Simulation summary

harmonic transition-state theory on rev-vdW-DF2 gives CH2CCHNCH(ads) → CH2CCHN(ads) + CH(ads) on Al/Cu-terminated θ CuAl2(101) (remark: this method missed its lab check on barriers; the surface itself rearranges) a log₁₀ of the forward rate constant k_f (s⁻¹) at 200 °C of 1.1, a log₁₀ of the forward rate constant k_f (s⁻¹) at 300 °C of 3.3, a log₁₀ of the forward rate constant k_f (s⁻¹) at 400 °C of 4.8 and a log10(k_rev/s⁻¹) at 300 °C, per site at unit coverages of 0.2.